Simulation summary

(100) 180° DW in polar Pca21-phase ZrO2, with the tetragonal pattern kept and the polar layers shifted by half a cell, strained across the polar axis by +1.5% along a and 0% along b by r2SCAN+rVV10 => mean bond length of Zr (inside a domain) 2.168 Å, mean bond length of Zr (at the wall) 2.179 Å